DFT results

Compound	Space group	System	measured	Method	Result
NaNbS₂	P6₃/mmc	-	-	PET-MAD-S 1.6 (machine-learned potential)	κ_l,avg (300 K) 14.10 W m-1 K-1; κ_L (⊥ c, 300 K) 18.76 W m-1 K-1; lattice thermal conductivity parallel to c (300 K) 4.787 W m-1 K-1; average κ_L at 300 K (isotopically pure) 14.17 W m-1 K-1
HfTi2B6	R-3m	-	-	PET-OMAD-S (machine-learned potential)	transverse elastic wave velocity in the polycrystal 5.686 km s⁻¹; θ_D^el 894.8 K
hexagonal close-packed Zn	-	at 8 GPa	Zn (P63/mmc) at ambient pressure: shear modulus = 37.9 GPa; Zn (hcp, P63/mmc) at ambient pressure: Young's modulus = 97 GPa (commercial purity), C12 = 34.2 GPa, C13 = 50.8 GPa (single crystal, 298 K); Zn (hexagonal, P63/mmc) at ambient pressure: C11 = 161.1 GPa (single crystal, 298 K)	PBEsol	density of states within about 0.2 eV of the Fermi energy 0.189 states/eV per atom; Voigt–Reuss–Hill shear modulus 57.86 GPa; isotropic Young's modulus in the Voigt–Reuss–Hill (VRH) scheme 149.7 GPa; elastic tensor component C11 270.8 GPa; elastic tensor component C12 86.93 GPa; elastic tensor component C13 87.45 GPa
WSi₃C₄	P3m1	-	-	r2SCAN	density of states within about 0.2 eV of the Fermi energy 0.214 states/eV per atom